Calculated properties

formula, space group, system, method, remark, result
Ag2ZnSnTe4, I-4, "wavelength: 840, thickness: 500, diameter: 5, bias: 0, gap: HSE06, bands: semilocal", "a photodiode's simulation (drift-diffusion, with HSE06's gap and AMSET on r2SCAN's bands)", -, photodiode f_3dB 69.17 GHz; photodiode quantum efficiency (QE) at 840 nm 97 %; bandwidth-efficiency product (BEP) 67.37 GHz; photocurrent density at saturation 6884.5 A/cm²
KSb2Se4, P-1, -, "a photodiode's simulation (drift-diffusion, with HSE06's gap and carriers and r2SCAN+rVV10's spectrum)", "for evenly absorbed light, since the calculation absorbs none", photodiode f_3dB 5.49 GHz; photocurrent density at saturation 4219.3 A/cm²
Ca2HfO4, Pbca, -, "a photodiode's simulation (drift-diffusion, with HSE06's gap and AMSET on r2SCAN's bands)", -, photodiode f_3dB 2.06 GHz; bandwidth-efficiency product (BEP) 2.06 GHz; photocurrent density at saturation 421.2 A/cm²; photodiode quantum efficiency (QE) at 193 nm 100 %
AlC2LiN4, Pbcn, -, "a photodiode's simulation (drift-diffusion, with HSE06's gap and AMSET on r2SCAN's bands)", -, photodiode f_3dB 2.10 GHz; bandwidth-efficiency product (BEP) 2.10 GHz; photocurrent density at saturation 148.26 A/cm²; photodiode quantum efficiency (QE) at 193 nm 100 %
Ag2Ga2Se3Te, C2, -, "a photodiode's simulation (drift-diffusion, with HSE06's gap and carriers and r2SCAN+rVV10's spectrum)", -, photodiode f_3dB 28.31 GHz; bandwidth-efficiency product (BEP) 4.41 GHz; photocurrent density at saturation 8175.2 A/cm²
monoclinic lithium metastannate, C2/c, "wavelength: 193, thickness: 2000, diameter: 50, bias: 3, gap: HSE06, bands: semilocal, hole mobility: 1, permittivity: 7.5, shift: 1", "a photodiode's simulation (drift-diffusion from r2SCAN and HSE06, with an input set by hand)", with an input set by hand, photodiode f_3dB 3.39 GHz; photodiode quantum efficiency (QE) at 193 nm 99 %; bandwidth-efficiency product (BEP) 3.37 GHz; photocurrent density at saturation 137.0 A/cm²
RbSb2Se4, P-1, -, "a photodiode's simulation (drift-diffusion, with HSE06's gap and AMSET on r2SCAN's bands)", "for evenly absorbed light, since the calculation absorbs none", photodiode f_3dB 0.68 GHz; photocurrent density at saturation 279.2 A/cm²
silver pyrotungstate, P-1, -, "a photodiode's simulation (drift-diffusion, with HSE06's gap and AMSET on r2SCAN's bands)", relaxed again to a volume 8% smaller than its try's, photodiode f_3dB 0.24 GHz; bandwidth-efficiency product (BEP) 0.24 GHz; photocurrent density at saturation 20.2 A/cm²; photodiode quantum efficiency (QE) at 248 nm 100 %
kotoite-type trimagnesium diborate, -, -, "a photodiode's simulation (drift-diffusion, with HSE06's gap and AMSET on r2SCAN's bands)", "for evenly absorbed light, since the calculation absorbs none", photodiode f_3dB 0.88 GHz; photocurrent density at saturation 197.3 A/cm²
BiCuTe2, Pnma, -, "a photodiode's simulation (drift-diffusion, with HSE06's gap and carriers and r2SCAN+rVV10's spectrum)", -, photodiode f_3dB 9.29 GHz; bandwidth-efficiency product (BEP) 9.29 GHz; photocurrent density at saturation 2892.5 A/cm²; photodiode quantum efficiency (QE) at 940 nm 100 %
Ge2MoO5, P21/c, -, "a photodiode's simulation (drift-diffusion, with HSE06's gap and AMSET on r2SCAN's bands)", -, photodiode f_3dB 0.14 GHz; bandwidth-efficiency product (BEP) 0.14 GHz; photocurrent density at saturation 10.9 A/cm²; photodiode quantum efficiency (QE) at 248 nm 100 %
lithium orthoplumbate, Cmcm, -, "a photodiode's simulation (drift-diffusion, with HSE06's gap and AMSET on r2SCAN's bands)", -, photodiode f_3dB 10.163 GHz; bandwidth-efficiency product (BEP) 10.16 GHz; photocurrent density at saturation 740.9 A/cm²; photodiode quantum efficiency (QE) at 213 nm 100 %
I2PdTe, P-1, -, "a photodiode's simulation (drift-diffusion, with HSE06's gap and carriers and r2SCAN+rVV10's spectrum)", -, photodiode f_3dB 7.98 GHz; bandwidth-efficiency product (BEP) 7.98 GHz; photocurrent density at saturation 2754.6 A/cm²
B2BaO6Zn2, P212121, -, "a photodiode's simulation (drift-diffusion, with HSE06's gap and AMSET on r2SCAN's bands)", -, photodiode f_3dB 0.101 GHz; bandwidth-efficiency product (BEP) 0.09 GHz; photocurrent density at saturation 68.1 A/cm²; photodiode quantum efficiency (QE) at 213 nm 86 %
antifluorite diberyllium carbide, -, -, "a photodiode's simulation (drift-diffusion, with HSE06's gap and AMSET on r2SCAN's bands)", "for evenly absorbed light, since the calculation absorbs none", photodiode f_3dB 29.80 GHz; photocurrent density at saturation 5651.7 A/cm²
trilead tetraoxide, Pbam, -, "a photodiode's simulation (drift-diffusion, with HSE06's gap and AMSET on r2SCAN's bands)", -, photodiode f_3dB 3.86 GHz; bandwidth-efficiency product (BEP) 3.86 GHz; photocurrent density at saturation 560.1 A/cm²; photodiode quantum efficiency (QE) at 266 nm 100 %